Simulation summary

Calculations on NH₃* on Rh(111) at an acac precoverage of 1.9 nm⁻² (1.57 nm² cell, acac: acetylacetonate) with RPBE//rev-vdW-DF2 (remark: the same calculation in rev-vdW-DF2 missed its lab check on clean surfaces) yield an E_ads (negative if bound) of -0.55 eV.

Calculations on H₂S on unpassivated TaC(100) (molecular adsorbate, areal density 0.78 nm⁻²) with rev-vdW-DF2 (remark: the same calculation in r2SCAN+rVV10 missed its lab check) yield an adsorption energy E_ads (negative = exothermic) of -0.74 eV.